{"compound": "P3121 GeO2(10-10) on monolayer MoSe2", "method": "r2SCAN+rVV10", "remark": "an idealized interface; this method failed its lab check", "inverse interface capacitance with relaxed ions [m²/F]": 1.7, "added equivalent oxide thickness with relaxed ions [Å]": 0.6}
{"compound": "tetragonal Pb2ZrTiO6(100) [perovskite (110)] on an orthorhombic YScO3(001) substrate", "method": "r2SCAN+rVV10 with HSE06 band edges", "valence offset (film less substrate) [eV]": 0.58}
{"compound": "tetragonal Pd4Se(110) on top of rhombohedral RbLaS2(0001)", "method": "r2SCAN+rVV10", "shortest distance across [Å]": 2.38, "interface dipole [eV]": 4.00}
{"compound": "cubic LaPb3(110)/cubic AlSb(110) interface", "method": "r2SCAN+rVV10 with HSE06 band edges", "remark": "this method failed a lab check: a barrier's change between two metals on one substrate", "electron barrier [eV]": 1.02, "hole barrier [eV]": 0.53}
{"compound": "cubic NbN(100) on top of cubic C(100)", "method": "r2SCAN+rVV10", "shortest distance across [Å]": 1.51, "interface dipole [eV]": -3.01}
{"compound": "P63/mmc Ti2AlN(0001) on P-43m Cu3TaS4(110)", "method": "r2SCAN+rVV10 with HSE06 band edges", "remark": "this method failed a lab check: a barrier's change between two metals on one substrate", "electron barrier [eV]": 0.79, "hole barrier [eV]": 2.06}
{"compound": "monoclinic NbAs2(001)/trigonal Te(10-10) interface", "method": "r2SCAN+rVV10 with HSE06 band edges", "remark": "this method failed a lab check: a barrier's change between two metals on one substrate", "electron barrier [eV]": 0.24, "hole barrier [eV]": 0.17}
{"compound": "Cmce P(010) on R-3m CuInO2(01-12)", "method": "r2SCAN+rVV10", "work of separation [J/m²]": 0.49, "shortest distance across [Å]": 2.77, "interface dipole [eV]": -0.13}
{"compound": "ScGe on ZnO(0001)", "method": "r²SCAN", "interface energy [J/m²]": -5.19}
{"compound": "ScPt on Si(001)", "method": "r2SCAN with HSE06 band edges", "remark": "this method failed its lab check", "electron barrier [eV]": 0.28, "hole barrier [eV]": 0.83}
{"compound": "Ni(110)–1L SnS interface", "method": "r2SCAN+rVV10 with HSE06 band edges", "remark": "the sheet didn't stay whole; this method failed a lab check: a barrier's change between two contacts, against spectra", "electron barrier [eV]": 0.67, "hole barrier [eV]": 1.468}
{"compound": "B in place of Si at the interface of ZrSi2(010) on Si(001)", "system": "0.42×10¹⁴ per cm²", "method": "r²SCAN", "remark": "an idealized interface; this method failed its lab check", "shift of the electron barrier (doped less clean) [eV]": 0.08}
{"compound": "tetragonal FePt(100) on top of cubic KHgF3(110)", "method": "r2SCAN+rVV10", "remark": "this method failed a lab check: work of separation", "work of separation [J/m²]": 2.58}
{"compound": "P63/mmc BN(0001) on R-3m CdCN2(01-12)", "method": "r2SCAN+rVV10 with HSE06 band edges", "valence offset (film less substrate) [eV]": -0.91, "conduction offset (film less substrate) [eV]": 1.01}
{"compound": "Cu3Au(111)–1L WSe2 interface", "method": "r2SCAN+rVV10 with HSE06 band edges", "remark": "this method failed a lab check: a barrier's change between two contacts, against spectra", "electron barrier [eV]": 0.729, "hole barrier [eV]": 1.02}
{"compound": "monolayer MoSe2 on Mo(100)", "method": "r2SCAN+rVV10", "remark": "the sheet didn't stay whole", "unrelaxed work of separation [J/m²]": 2.243, "spacing [Å]": 2.246, "work function of the contact [eV]": 3.916, "change of vacuum level on adding the sheet [eV]": 0.603}
{"compound": "orthorhombic CsS(011) on an orthorhombic CaSc2O4(001) substrate", "method": "r2SCAN+rVV10 with HSE06 band edges", "valence offset (film less substrate) [eV]": 1.90, "conduction offset (film less substrate) [eV]": -0.59}
{"compound": "Re3W/a-Al2O3", "method": "r²SCAN", "remark": "a learned potential made the glass; this method failed a lab check: effective work function on HfO₂", "effective work function [eV]": 4.148}
{"compound": "PtSr on amorphous HfSiO4", "method": "r²SCAN", "remark": "a learned potential made the glass; this method failed a lab check: effective work function on HfO₂", "effective work function [eV]": 3.738}
{"compound": "orthorhombic HfSi(001)/tetragonal AlInAs2(100) [zincblende (110)] interface", "method": "r2SCAN+rVV10 with HSE06 band edges", "remark": "this method failed a lab check: a barrier's change between two metals on one substrate", "electron barrier [eV]": 0.43, "hole barrier [eV]": 0.97}
{"compound": "I41/a SrMoO4(101) on P-3m1 Ag2BaS2(10-11)", "method": "r2SCAN+rVV10", "work of separation [J/m²]": 0.56, "shortest distance across [Å]": 2.54, "interface dipole [eV]": -0.86}
{"compound": "Ru on Ge(110)", "method": "r²SCAN", "interface energy [J/m²]": 1.15}
{"compound": "Pm-3m YAg(111) on P-3m1 CaMg2Sb2(10-11)", "method": "r2SCAN+rVV10 with HSE06 band edges", "remark": "this method failed a lab check: a barrier's change between two metals on one substrate", "electron barrier [eV]": 0.46, "hole barrier [eV]": 0.71}
{"compound": "cubic SrF2(111) on top of tetragonal Th2N2Te(101)", "method": "r2SCAN+rVV10", "work of separation [J/m²]": 0.49, "shortest distance across [Å]": 2.68, "interface dipole [eV]": -0.13}